monoclinic Ti2YCeLa2O10 in Pm, temperature: 1600 by PET-OMat, by classical dynamics at 300 K -> αL(300 K) from MD with a universal MLIP 11.1 10⁻⁶/K